The neutral Cl vacancy (V_Cl) (4-fold site) in Sc4BBrCl4 (C2/m) (cell size N_atoms = 30) was studied in r2SCAN, where its density of states within about 0.4 eV of the Fermi energy equals 0.430 states/eV per atom.
A neutral Ge-on-Si antisite (site 2 of 5) in W3MoGeSi7 (Imm2) (36-atom cell) was studied in PBEsol, where its density of states within about 0.4 eV of the Fermi energy equals 0.146 states/eV per atom.
AuPd14Nb (P4/mmm) was studied in HSE03, where its density of states within about 0.4 eV of the Fermi energy equals 0.762 states/eV per atom.
Within HSE06, 4H-CrBaO3 (remark: not the ground state; doubtful: the average over energy may be far from the value at the Fermi level itself, and can even change the other way) is found to have a density of states within about 0.4 eV of the Fermi energy of 0.047 states/eV per atom.
W-site Sb (Sb_W) in MoPt2-type Pt2W (site fraction 1/9) was studied in PBEsol, where its density of states within about 0.4 eV of the Fermi energy equals 0.509 states/eV per atom.
A neutral Co vacancy in ThCr2Si2-type SrCo2Si2 (I4/mmm) (25-atom cell) was studied in optB86b-vdW, where its density of states within about 0.4 eV of the Fermi energy equals 0.522 states/eV per atom.
Within PBEsol, the neutral C self-interstitial (C_i) in Ti8C4O3 (C2/m) (cell size N_atoms = 30) is found to have a density of states within about 0.4 eV of the Fermi energy of 0.362 states/eV per atom.
The neutral C vacancy (V_C) (next to 1 Fe) in FeY2C2 (C2/m) (cell size N_atoms = 30) was studied in HSE12, where its density of states within about 0.4 eV of the Fermi energy equals 0.240 states/eV per atom, its spin polarisation in the vicinity of the Fermi level equals -22.72 %, its total spin moment m_s of the cell equals 12.78 Bohr magnetons and its highest spin moment of any atom equals 2.927 Bohr magnetons.
Ca-site Ba (Ba_Ca) (next to 8 Ge and 4 Pt) in PtCa2Ge3 (P6/mmm) (site fraction 1/8) was studied in r2SCAN+SOC, where its density of states within about 0.4 eV of the Fermi energy equals 0.270 states/eV per atom.
Within HSE06, a neutral Ti vacancy in 3R-LiTiS2 (R-3m) (52-atom cell) is found to have a density of states within about 0.4 eV of the Fermi energy of 0.321 states/eV per atom.
Within PBEsol, a neutral Ca-on-La antisite (Ca_La) in La4CaSe5 (I4/m) (cell size N_atoms = 30) is found to have a density of states within about 0.4 eV of the Fermi energy of 0.476 states/eV per atom.
Within HSE12s, neutral H at an interstitial site (H_i) in Cr3V13 (Amm2) (cell size N_atoms = 32) is found to have a density of states within about 0.4 eV of the Fermi energy of 1.017 states/eV per atom.
Within HSE06, Cu3Pd3Pt (R-3) is found to have a density of states within about 0.4 eV of the Fermi energy of 0.570 states/eV per atom.
Within PBEsol, the neutral Ca vacancy (V_Ca) (site 2 of 2) in YCa2SrSe4 (P2/m) (cell size N_atoms = 32) is found to have a density of states within about 0.4 eV of the Fermi energy of 0.195 states/eV per atom.
Within GAM, Ti-site Ag (Ag_Ti) in In5Ti2 (P4/mbm) (site fraction 1/8) is found to have a density of states within about 0.4 eV of the Fermi energy of 0.684 states/eV per atom.
Within HSE06, a neutral Sn vacancy in Zr6Sn2O (P4/mnc) (36-atom cell) is found to have a density of states within about 0.4 eV of the Fermi energy of 0.585 states/eV per atom.